DFT results

Task: estimate the r2SCAN meta-GGA result for a substitutional S impurity at the O site (S_O) (site 1 of 3) in ScMnO3 [P2_1/c] (1 of 24 replaced) (remark: not the ground state).
Answer: net spin moment of the cell 32 μB and largest spin moment on one atom 3.492 μB

Q: What does WC give for Ni substituting for Mg in ilmenite-type MgGeO3 [R-3] (1 in 8)?
A: The net spin moment of the cell is 2 μB and the largest spin moment on one atom is 1.580 μB.

Task: estimate the DFT (PBEsol) result for a substitutional W impurity at the Nb site (W_Nb) in ZrNb3O6 [R-3] (1 of 12 replaced) (remark: doubtful: the moment doesn't fit the electron count, so bands are partly filled on this k-mesh).
Answer: net spin moment of the cell 0.858 μB and largest spin moment on one atom 0.136 μB

Task: estimate the DFT-LDA result for a substitutional Hf impurity at the Mg site (Hf_Mg) in chalcopyrite MgSiP2 (1 of 10 replaced).
Answer: net spin moment of the cell 0.000 μB and largest spin moment on one atom 0.000 μB

Q: What does DFT (PBEsol) give for a neutral As monovacancy (V_As) (site 1 of 2) in Ga6NP3As2 [Pm] (24-atom supercell) (remark: doubtful)?
A: The net spin moment of the cell is 0.119 μB and the largest spin moment on one atom is 0.011 μB.

Task: estimate the r²SCAN+rVV10 result for a neutral Cs vacancy in Cs2LiTlCl6 [Fm-3m] (30-atom cell) (remark: doubtful: the moment doesn't fit the electron count, so bands are partly filled on this k-mesh).
Answer: net spin moment of the cell 0.766 μB and largest spin moment on one atom 0.086 μB

Q: What does vdW-DF2 give for a substitutional Ta impurity at the Ag site (Ta_Ag) in AgNCO [P2_1/m] (1 of 8 replaced)?
A: The net spin moment of the cell is 2 μB and the largest spin moment on one atom is 1.074 μB.

Task: estimate the rVV10 result for a substitutional Ru impurity at the Ag site (Ru_Ag) in delafossite AgInO2 (1 of 7 replaced).
Answer: net spin moment of the cell 3.075 μB and largest spin moment on one atom 2.361 μB

Task: estimate the optB88-vdW result for neutral H in an interstitial position (H_i) in CrI3 [P-31m] (24-atom supercell).
Answer: net spin moment of the cell 19 μB and largest spin moment on one atom 3.201 μB

Task: estimate the MVS result for a substitutional Sb impurity at the Sn site (Sb_Sn) in tetragonal perovskite SnTiO3 [P4mm] (1 of 8 replaced) (remark: doubtful).
Answer: net spin moment of the cell 0.106 μB and largest spin moment on one atom 0.017 μB

Task: estimate the mBEEF result for Cl substituting for O (2-fold site) in KLiSO4 [P63] (1 in 24).
Answer: net spin moment of the cell 1 μB and largest spin moment on one atom 0.277 μB

Q: What does r2SCAN meta-GGA give for a neutral Bi monovacancy (V_Bi) in LaBiO3 [R-3] (30-atom supercell)?
A: The net spin moment of the cell is 1 μB and the largest spin moment on one atom is 0.166 μB.

Q: What does LAK give for a substitutional Cd impurity at the Li site (Cd_Li) in LiCaSb [Pnma] (1 of 8 replaced) (remark: doubtful)?
A: The net spin moment of the cell is 0.483 μB and the largest spin moment on one atom is 0.060 μB.

Task: estimate the HSE06 hybrid DFT result for a neutral Pb vacancy in CuPbF6 [P-1] (32-atom cell) (remark: doubtful: a missing or small moment may come from starting with too little spin, or none).
Answer: net spin moment of the cell 4 μB and largest spin moment on one atom 1.230 μB

Q: What does r2SCAN meta-GGA give for a neutral Ba vacancy in BaAl2O4 [Ama2] (42-atom cell)?
A: The net spin moment of the cell is 2 μB and the largest spin moment on one atom is 0.277 μB.

Task: estimate the r2SCAN meta-GGA result for a substitutional Cl impurity at the O site (Cl_O) in K3MoO3F3 [R3] (1 of 12 replaced).
Answer: net spin moment of the cell 1 μB

Task: estimate the DFT-LDA result for a substitutional Ge impurity at the Bi site (Ge_Bi) (site 2 of 2) in SrBi2ZrO6 [R3] (1 of 8 replaced).
Answer: net spin moment of the cell 0.998 μB and largest spin moment on one atom 0.284 μB

Task: estimate the r2SCAN meta-GGA result for a substitutional Cr impurity at the Cu site (Cr_Cu) in 3R-CuGaO2 (25% Cr doping).
Answer: net spin moment of the cell 4.984 μB

Task: estimate the r2SCAN meta-GGA result for a neutral As monovacancy (V_As) (next to 2 Ga and 2 In) in In2Ga3PAs4 [Cm] (30-atom supercell).
Answer: net spin moment of the cell 0.995 μB and largest spin moment on one atom 0.191 μB

Task: estimate the DFT (PBEsol) result for Lu substituting for Mo in scheelite-type CaMoO4 [I41/a] (1 in 8).
Answer: net spin moment of the cell 3 μB and largest spin moment on one atom 0.491 μB

Q: What does r2SCAN meta-GGA give for a neutral O monovacancy (V_O) (site 4 of 6) in RbMnO2 [P-1] (24-atom supercell) (remark: not the ground state; doubtful: a missing or small moment may come from starting with too little spin, or none)?
A: The net spin moment of the cell is 24 μB and the largest spin moment on one atom is 3.509 μB.

Q: What does SCAN+rVV10 give for the neutral Cd self-interstitial (Cd_i) in Cd5ZnS3Te3 [Cm] (36-atom supercell) (remark: doubtful)?
A: The net spin moment of the cell is 0.248 μB and the largest spin moment on one atom is 0.049 μB.

Q: What does r²SCAN+rVV10 give for a substitutional P impurity at the S site (P_S) (site 1 of 2) in Cu2Al2S3Te [C2] (1 of 12 replaced) (remark: doubtful)?
A: The net spin moment of the cell is 0.323 μB and the largest spin moment on one atom is 0.066 μB.

Task: estimate the MGGAC result for the neutral Cs self-interstitial (Cs_i) in CsKSeF6 [P312] (27-atom supercell).
Answer: net spin moment of the cell 1 μB and largest spin moment on one atom 0.194 μB

Task: estimate the DD-r²SCANH result for a neutral P monovacancy (V_P) (next to 1 Al, 2 Ga and 1 In) in InGaAlP3 [P2_1] (24-atom supercell) (remark: doubtful).
Answer: net spin moment of the cell 0.500 μB and largest spin moment on one atom 0.087 μB

Q: What does r2SCAN meta-GGA give for a neutral Sc monovacancy (V_Sc) in InScO3 [R3m] (35-atom supercell)?
A: The net spin moment of the cell is 3.001 μB and the largest spin moment on one atom is 0.654 μB.

Task: estimate the PBEsol+U+D3(BJ) result for a neutral F interstitial in Mg2CuAs2O8 [P-1] (26-atom cell).
Answer: net spin moment of the cell 1 μB and largest spin moment on one atom 0.671 μB

Task: estimate the DFT (PBEsol) result for Ir substituting for Ta in B-Ta2O5 [C2/c] (12.5% Ir).
Answer: net spin moment of the cell 2 μB and largest spin moment on one atom 0.804 μB

Q: What does BEEF-vdW give for Si substituting for Sb in FrNa2SbS4 [I-42m] (1 in 4)?
A: The net spin moment of the cell is 0.999 μB and the largest spin moment on one atom is 0.147 μB.

Q: What does DFT-LDA give for a substitutional Pb impurity at the In site (Pb_In) in In2HfSiO7 [Cm] (1 of 6 replaced)?
A: The net spin moment of the cell is 0.926 μB and the largest spin moment on one atom is 0.212 μB.

Task: estimate the MVS result for a substitutional Ca impurity at the Na site (Ca_Na) in NaLiBa2H6 [P4/mmm] (1 of 4 replaced) (remark: doubtful).
Answer: net spin moment of the cell 0.206 μB and largest spin moment on one atom 0.015 μB

Q: What does MS0 give for a substitutional P impurity at the Se site (P_Se) (site 1 of 3) in ZrSn4S7Se3 [P3m1] (1 of 9 replaced) (remark: doubtful: the moment doesn't fit the electron count, so bands are partly filled on this k-mesh)?
A: The net spin moment of the cell is 0.756 μB and the largest spin moment on one atom is 0.141 μB.